First-principles data

Crystal & Space group & System & Theory & Remark & CBM effective mass [mₑ] \\
\hline
CsSnI2Br perovskite & P4/mmm & - & DFT (r2SCAN) & - & 0.09 \\
Sn3Si5 & P-43m & - & DFT (PBEsol) & - & 0.17 \\
SrMgO4 & P21/c & - & DFT-LDA & - & 1.20 \\
In3TeSeS & Cm & free-standing 2D crystal, 2 layers & DFT-LDA & - & 0.15 \\
Ba2ZrHfO6 & P4/mmm & - & DFT (r2SCAN) & - & 0.51 \\
ZrMoTeO8 & P3m1 & - & DFT-LDA & doubtful & 4.30 \\
MoSSe & Pm & free-standing 2D crystal, 1 layer & PBE+D3(BJ) & doubtful & 0.55 \\
InBGa4Al6Sb12 & Cm & - & DFT (PBEsol) & doubtful & 0.07 \\
SnGe3SSe3 & R3m & - & rev-vdW-DF2 & - & 0.18 \\
1T-HfSe2 & P-3m1 & sheet, 1 layer & rev-vdW-DF2 & - & 0.31 \\
Ga2ScAlO6 & Cm & - & DFT (PBE) & - & 0.35 \\
CdCl2 & P-4m2 & free-standing 2D crystal, 3 layers & DFT-LDA & - & 0.38 \\
BaSrHfTiO6 & Cm & - & DFT (PBE) & - & 0.67 \\
Ga5AlSb3P3 & Cm & - & DFT (r2SCAN) & - & 0.10 \\
ZrSn3Si4S2O14 & Pm & - & DFT (PBE) & - & 0.39 \\
La2AlGaO6 & R-3 & - & DFT (PBE) & - & 2.01 \\
ZnCd2Sn3O6 & Cm & - & DFT (PBE) & - & 0.18 \\
PtSnMoSe6 & R3 & free-standing 2D crystal, 2 layers & r2SCAN+rVV10 & doubtful: the cells may differ in a second way, such as a distortion that only some of them made, so their differences needn't come from the stated change & 0.96 \\
Tl2Ga2TeSe3 & Fmm2 & - & PW91 & doubtful: the gap is so narrow that the bands may be inverted & 0.36 \\
HfZr3Sn4S16 & P2/m & - & PW91 & doubtful: the gap is so narrow that the bands may be inverted & 0.20 \\
Cd3SSeTe & Cm & - & AM05 & - & 0.07 \\
Cd4HgZnSe3Te3 & Cm & - & DFT (r2SCAN) & - & 0.07 \\
YInScAlO6 & R3 & - & DFT (PBEsol) & - & 0.44 \\
Na3PSe4 & P-421c & - & revTPSS & - & 0.49 \\